Rb2Pt3Te4 (Fmmm) by DFT-LDA -> hole effective mass mh* harmonically averaged over directions 0.240 m_0
BaMg2H6 (P4/mmm) by r2SCAN meta-GGA (remark: doubtful) -> hole effective mass mh* harmonically averaged over directions 0.693 m_0
CaZnAsI (R-3m) by PBEsol+D3(BJ) -> hole effective mass mh* harmonically averaged over directions 0.286 m_0
AlSiTe3 (C2/m) by r2SCAN+SOC -> hole effective mass mh* harmonically averaged over directions 0.317 m_0
SrRhO6I (P312) by rMGGAC (remark: doubtful) -> hole effective mass mh* harmonically averaged over directions 4.198 m_0
AgPS3 (Immm) by DFT (PBEsol) (remark: doubtful) -> hole effective mass mh* harmonically averaged over directions 1.057 m_0
Rb2Cs2OBr2 (I4/mmm) by DFT (PBEsol) (remark: doubtful) -> hole effective mass mh* harmonically averaged over directions 0.878 m_0
Cs2NaTaSe4 (I-42m) by SCAN -> hole effective mass mh* harmonically averaged over directions 1.335 m_0
ScInAl2O6 (P-3m1) by LAK -> hole effective mass mh* harmonically averaged over directions 1.633 m_0
BeMg4S4Te (R3m) by r2SCAN+D4 -> hole effective mass mh* harmonically averaged over directions 0.439 m_0
K2LiI2Br (Immm) by r2SCAN meta-GGA -> hole effective mass mh* harmonically averaged over directions 1.355 m_0
Sn2OFBr (Cmme) by rVV10 -> hole effective mass mh* harmonically averaged over directions 1.577 m_0
GaAl3BAs5 (R3m) by DFT (PBEsol) (remark: doubtful: the gap is so narrow that the bands may be inverted) -> hole effective mass mh* harmonically averaged over directions 0.145 m_0
LiAuAs2 (C2/m) by r2SCAN meta-GGA -> hole effective mass mh* harmonically averaged over directions 0.298 m_0
Cd3Be3S2Se4 (P3m1) by DFT (PBEsol) -> hole effective mass mh* harmonically averaged over directions 0.454 m_0, polycrystalline shear modulus in the Voigt-Reuss-Hill approximation 24.51 GPa, E_VRH 65.04 GPa, elastic stiffness c11 85.79 GPa, elastic stiffness c12 42.73 GPa
BeCdSn2Sb4 (I-4) by r2SCAN meta-GGA (remark: doubtful: the gap is so narrow that the bands may be inverted) -> hole effective mass mh* harmonically averaged over directions 0.066 m_0
K5AuO2S (P4/mmm) by r2SCAN meta-GGA (remark: doubtful) -> hole effective mass mh* harmonically averaged over directions 2.378 m_0
SrNb2O6 (C2/m) by MGGAC (remark: doubtful) -> hole effective mass mh* harmonically averaged over directions 1.418 m_0
MgGa2Se4 (I-42m) by DFT (PBEsol) (remark: doubtful) -> hole effective mass mh* harmonically averaged over directions 0.327 m_0
BaTiN2 (P4/nmm) by mTASK -> hole effective mass mh* harmonically averaged over directions 0.836 m_0
KNaO (Cmce) by MS2 (remark: doubtful) -> hole effective mass mh* harmonically averaged over directions 3.393 m_0
K2AuCuS2 (C2/m) by r2SCAN+D4 (remark: doubtful) -> hole effective mass mh* harmonically averaged over directions 0.436 m_0
AgCuGa2O4 (P-6m2) by DFT-LDA (remark: doubtful) -> hole effective mass mh* harmonically averaged over directions 5.071 m_0
Cd2SnGeN4 (I-4) by r2SCAN meta-GGA -> hole effective mass mh* harmonically averaged over directions 0.186 m_0